First-principles data

| formula | system | functional | remark | result |
|---|---|---|---|---|
| Si on Ga's site with added H near the interface of Si3N4 on the polar faces of GaN | distance from interface 1 3.3 Å, within GaN, (0001) Ga-face in contact with Si3N4 | HISS | one site in one model; the passivant doesn't stay bonded at the defect; its depth differs with its charge; the same calculation in HSE06 missed its lab check | trap energy ET − EV for the +2/+1 transition, with respect to the GaN valence band 2.95 eV; trap energy ET − EV for the +1/0 transition, with respect to the GaN valence band 3.37 eV |
| V_O near the Al2SiO5/GaN(0001) interface | 3.3 Å into amorphous Al2SiO5 from interface 2 (N face, (000-1), of GaN against Al2SiO5), site bonded to 1 Al + 1 Si | r²SCAN | one site in one model; a nearby site is lower; a lower state of another sort isn't counted; includes a wider rearrangement of the stack; a lower structure may be missing; the same calculation in HSE06 missed its lab check | trap energy ET − EV for the +2/0 transition, with respect to the GaN valence band 2.06 eV |
| near-interface N vacancy complexed with 2 H atoms at Al2O3/GaN(0001) | distance from interface 2 0.9 Å, within GaN, (000-1) N-face in contact with Al2O3 | HSE | one site in one model; a metastable level; this method missed its lab check | trap energy ET − EV for the +3/+2 transition, with respect to the GaN valence band 2.54 eV; trap energy ET − EV for the +2/+1 transition, with respect to the GaN valence band 2.11 eV; trap energy ET − EV for the 0/-1 transition, with respect to the GaN valence band 3.06 eV |
| a Ga vacancy near the interface of SiO2 on the polar faces of GaN | 3.3 Å into the GaN from interface 1, the Ga face, (0001), of GaN against SiO2, at a site bonded to 4 N | TASK | one site in one model; one charge is only metastable; the defect moves or rebonds away from this site; not converged with the cell's size; the same calculation in HSE06 missed its lab check | trap energy ET − EV for the +4/+3 transition, with respect to the GaN valence band -0.76 eV |
| an O vacancy near the interface of HfO2 on GaN(0001) | 3.3 Å into the amorphous HfO2 from interface 1, the Ga face, (0001), of GaN against HfO2, at a site bonded to 4 Hf | TASK | one site in one model; one charge is only metastable; the glass itself may hold the carrier; the defect moves or rebonds away from this site; not converged with the cell's size; a lower structure may be missing; the same calculation in HSE06 missed its lab check | trap energy ET − EV for the +2/-2 transition, with respect to the GaN valence band 3.82 eV |
| vacant Ga site near the interface of pseudomorphic Al0.25Ga0.75N on GaN(0001) | 3.5 Å into Al0.25Ga0.75N from interface 2, the N-polarity (000-1) surface of GaN adjoining Al0.25Ga0.75N, 4 N first neighbours | HSE | one site in one model; the defect moves or rebonds away from this site; includes a wider rearrangement of the stack; this method missed its lab check | trap energy ET − EV for the +4/+3 transition, with respect to the GaN valence band 0.00 eV; depth of the (+4/+3) level below the GaN conduction band minimum 3.21 eV; trap energy ET − EV for the +4/+3 transition, with respect to the Al0.25Ga0.75N valence band 0.25 eV; depth of the (+4/+3) level below the Al0.25Ga0.75N conduction band minimum 3.47 eV; trap energy ET − EV for the +3/0 transition, with respect to the GaN valence band 0.69 eV; depth of the (+3/0) level below the GaN conduction band minimum 2.52 eV |